[LDA] perovskite-phase PbZrO3, R3c, stress-free, axes apc ≤ bpc ≤ cpc (remark: not checked against measurements; the cell is polar, so this may be a frozen ferroelectric's response): ionic polarization P_ion (nominal charges) = 41.4 μC/cm2
[r²SCAN] copper (Cu) [Fm-3m], Cu-site Co at the (111) ESF (remark: not checked against measurements): segregation energy at the site closest to the fault plane (negative = bound) = 0.005 eV, E_seg at the most stable site near the fault, negative for binding = 0.002 eV
[RPBE//rev-vdW-DF2] the reaction CCCCO* → CCC* + CO* on Ru(10-11): activation barrier relative to the adsorbed reactant = 0.39 eV
[GGA-PBEsol] gadolinium-doped Hf0.25Zr0.75O2, monoclinic P21/c polymorph, 12.5% cation-site substitution, 3.12% of O sites vacant as compensation, zero pressure, one Zr21Hf7Gd4O62 SQS (remark: not checked against measurements; 4f levels left out): computed band gap (counting any defect levels) = 3.60 eV
[rev-vdW-DF2] Pt(MeCp)(CH3) adsorbed on Pt(111) (remark: this method missed its lab check): E_form (ref. Pt(s), CH4(g), H2(g)) = 5.59 eV
[rev-vdW-DF2] adjacent W and S vacancies in a freestanding 2H-WS2 monolayer (remark: not checked against measurements): E^f[X⁰] with bcc W and α-S as reference states = 7.56 eV, E_form of the neutral defect, W-rich = 6.31 eV, E_form of the neutral defect, S-rich = 5.06 eV
[optB88-vdW//rev-vdW-DF2] reaction 3 Rh(Me-amd)(CO)2(g) + 4/3 Si3H8(g) → Rh3Si4(s) + 3/2 CH3CHNCH3(g) + 3/2 CH3NCCH2(g) + 3 HCN(g) + 6 CO(g) + 25/3 H2(g), Me-amd: N,N'-dimethylacetamidinate (remark: this method missed its lab check, putting depositions too far uphill): reaction energy from total electronic energies = 5.90 eV, thermodynamic driving force as ΔG of reaction at 200 °C, each gas at 1 bar = -5.53 eV, thermodynamic driving force as ΔG of reaction at 300 °C, each gas at 1 bar = -7.57 eV, thermodynamic driving force as ΔG of reaction at 400 °C, each gas at 1 bar = -9.62 eV
[ωB97M-V//ωB97X-D3(BJ)] removal of one fluorine atom from an isolated ReOF2 molecule to leave ReOF (remark: not checked against measurements): bond cleavage energy at 0 K = 5.45 eV